{"formula": "ZrTiN2", "sg": "R-3m", "case": "(11-20) surface, 7.8 Å film", "xc": "DFT-PBE", "surface energy γ [J/m²]": 2.56}
{"formula": "ordered In0.5Al0.5N(1 1 0) surface", "sg": "I-42d, tetragonal", "case": "5.0 Å thick layer", "xc": "DFT-PBEsol", "surface energy γ [J/m²]": 1.96}
{"formula": "HfO2(1 0 0) surface", "sg": "P42/nmc, tetragonal", "case": "7.1 Å thick layer", "xc": "MACE-MPA-0 (machine-learned potential)", "surface energy γ [J/m²]": 0.97}
{"formula": "ordered Hf0.5Zr0.5Se2(0 1 0) surface", "sg": "P21/m, monoclinic", "case": "7.9 Å thick layer", "xc": "DFT-PBE", "surface energy γ [J/m²]": 0.62}
{"formula": "CdAl2(1 0 0) surface", "sg": "Immm, orthorhombic", "case": "13.0 Å thick layer", "xc": "DFT-PBEsol", "surface energy γ [J/m²]": 0.84}
{"formula": "ordered Ga0.2Al0.8P(1 0 0) surface", "sg": "I-4m2, tetragonal", "case": "7.8 Å thick layer", "xc": "MACE-MPA-0+D3(BJ) (machine-learned potential)", "surface energy γ [J/m²]": 1.06}
{"formula": "AgCu2Sn(0 0 1) surface", "sg": "Cmcm, orthorhombic", "case": "6.6 Å thick layer", "xc": "PET-OMAD-S (machine-learned potential)", "surface energy γ [J/m²]": 0.93}
{"formula": "Mg2Si(1 1 0) surface", "sg": "Fm-3m, cubic", "case": "4.5 Å thick layer", "xc": "DFT-PBE", "remark": "doubtful: it includes the strain energy of another functional's geometry", "surface energy γ [J/m²]": 0.74}